TaBO4 (I41/amd), at 300 K / r2SCAN meta-GGA / lattice thermal conductivity within one 100 nm grain (a) 18 W/(m K) / lattice thermal conductivity within one 100 nm grain (b) 18 W/(m K) / lattice thermal conductivity within one 100 nm grain (c) 19 W/(m K)